Simulation summary

Compound & Symmetry & Case & lab value & Functional & Depth of the valence band maximum below the vacuum level in semilocal DFT [eV] & Electron affinity χ from a semilocal functional [eV] \\
\hline
monoclinic TiP2O7 & P2_1, No. 4 & (100)-oriented surface & - & r²SCAN+rVV10 & 9.30 & 5.89 \\
monoclinic Be2HgF6 & C2/c, No. 15 & (100)-oriented surface & - & r²SCAN+rVV10 & 9.89 & 6.16 \\
orthorhombic VTi2GaO8 & Cmcm, No. 63 & (100)-oriented surface & - & r²SCAN+rVV10 & 7.63 & 5.80 \\
triclinic Pb2Li5Cl13 & P-1, No. 2 & (10-2)-oriented surface & - & r²SCAN+rVV10 & 7.66 & 6.08 \\
tetragonal Th3N2S2F2 & I-4m2, No. 119 & (100)-oriented surface & - & r²SCAN+rVV10 & 4.64 & 3.07 \\
tetragonal W2Se2IBr & P-4m2, No. 115 & (001)-oriented surface & - & r²SCAN+rVV10 & 4.71 & 3.43 \\
tetragonal AlCuTe2 & P-4m2, No. 115 & (112)-oriented surface & - & r²SCAN+rVV10 & 4.89 & 3.75 \\
orthorhombic CuYPbS3 & Pnma, No. 62 & (001)-oriented surface, against: CdTe & - & r²SCAN+rVV10 & 4.20 & 2.36 \\
YInF6 & P-6 & (10-10) surface, against: GaAs & - & r²SCAN+rVV10 & 9.97 & 4.26 \\
LiBiMgCl6 & R3 & (0001) surface, against: GaAs & - & r²SCAN+rVV10 & 7.86 & 3.79 \\
lucabindiite (KAs4O6Cl) & - & (0001)-oriented surface & - & r²SCAN+rVV10 & 6.63 & 2.71 \\
rhombohedral CdSrI3 & R-3, No. 148 & (0001)-oriented surface & - & r²SCAN+rVV10 & 5.20 & 3.28 \\
tetragonal GaTlS2 & I4/mcm, No. 140 & (110)-oriented surface & - & r²SCAN+rVV10 & 4.68 & 3.71 \\
orthorhombic MoO3 & Ima2, No. 46 & (010)-oriented surface & MoO3 (Pnma): ionisation energy = 9.5 eV, electron affinity = 6.4 eV & r²SCAN+rVV10 & 8.47 & 6.14 \\
ScAlAs2 & I-42d & (102) surface & - & r²SCAN+rVV10 & 5.51 & 3.99 \\
tetragonal SnAlCuSe4 & I-4, No. 82 & (001)-oriented surface, against: TiO2 & - & r²SCAN+rVV10 & 5.16 & 4.24 \\
tetragonal Ga4In2Hg3S12 & I-4, No. 82 & (100)-oriented surface & - & r²SCAN+rVV10 & 6.74 & 4.89 \\
Li2PdCl6 & C2/m & (001) surface & - & r²SCAN+rVV10 & 8.06 & 6.38 \\
chalcopyrite AlCuSe2 & I-42d, No. 122 & (110)-oriented surface, atoms: as cut & - & r²SCAN+rVV10 & 4.93 & 3.41 \\
monoclinic Nb2TeSe2O13 & C2, No. 5 & (001)-oriented surface & - & r²SCAN+rVV10 & 8.89 & 6.99 \\
PbI2 & P-3m1 & (0001) surface & - & r²SCAN+rVV10 & 6.16 & 3.70 \\
2H-CdI2 & - & (0001)-oriented surface & - & r²SCAN+rVV10 & 6.58 & 3.83 \\
rhombohedral Cd2SrBr6 & R-3, No. 148 & (0001)-oriented surface, against: CdTe & - & r²SCAN+rVV10 & 7.59 & 4.02 \\
trigonal WAl2O6 & P-31m, No. 162 & (11-20)-oriented surface & - & r²SCAN+rVV10 & 8.11 & 5.29 \\
tetragonal Ga2Sr3O5I2 & I4/mmm, No. 139 & (001)-oriented surface & - & r²SCAN+rVV10 & 6.58 & 4.87 \\
AlGe6VO16 & Pmmm & (001) surface & - & r²SCAN+rVV10 & 7.97 & 6.83 \\
monoclinic WHgO4 & C2/c, No. 15 & (111)-oriented surface & - & r²SCAN+rVV10 & 7.62 & 4.94 \\
monoclinic PdNiO4 & P2/c, No. 13 & (100)-oriented surface & - & r²SCAN+rVV10 & 8.06 & 7.01 \\
rutile SnO2 & - & (110)-oriented surface & SnO2 (P42/mnm): ionisation energy = 7.9 eV, electron affinity = 4.8 eV & r²SCAN+rVV10 & 8.28 & 6.47 \\
tetragonal ScBa2O3I & P4/nmm, No. 129 & (001)-oriented surface & - & r²SCAN+rVV10 & 6.78 & 3.22 \\
defect chalcopyrite HgGa2Te4 & I-4 & (100) surface, against: TiO2 & - & r²SCAN+rVV10 & 5.67 & 4.52 \\
Nb2O3Br4 & C2 & (100) surface & - & r²SCAN+rVV10 & 7.34 & 5.23 \\